{"compound": "Hg2CdSeS2", "space_group": "Imm2", "method": "r2SCAN+rVV10", "bulk modulus K [GPa]": 59}
{"compound": "VSeBr", "space_group": "I-4m2", "method": "HSE06", "calculated direct gap Eg^dir [eV]": 1.50}
{"compound": "TiTaC2", "space_group": "R-3m", "method": "Eliashberg theory (on r2SCAN's linear response, with PBEsol's spin-orbit correction)", "electronic heat capacity coefficient calculated with r2SCAN, after any correction for spin-orbit interaction [mJ/(mol K²)]": 4.12, "anisotropic Eliashberg Tc with the r2SCAN functional (incl. SOC correction, if any) [K]": 3.5, "electron-phonon mass enhancement parameter λ": 0.532, "Tc from the isotropic Eliashberg equations using r2SCAN with any SOC correction applied [K]": 3.2, "spread of the SC gap Δ(k) over the FS (r2SCAN, incl. any SOC correction) [%]": 39, "clean-limit London penetration depth (r2SCAN, with any spin-orbit correction) [nm]": 39}
{"compound": "La3RhPd", "space_group": "P21/c", "method": "r2SCAN", "cell volume per atom [A^3/atom]": 28}
{"compound": "LaNi3Si2", "space_group": "Imma", "method": "r2SCAN", "bulk modulus K [GPa]": 147}
{"compound": "CuCrTiSe4", "space_group": "Imma", "method": "r2SCAN", "bulk modulus K [GPa]": 80}
{"compound": "ScNb4C4", "space_group": "C2/m", "system": "(101) surface", "method": "r2SCAN", "surface energy per unit area [J/m²]": 2.0}
{"compound": "CaPt5Si2", "space_group": "Immm", "method": "r2SCAN", "cell volume per atom [A^3/atom]": 17}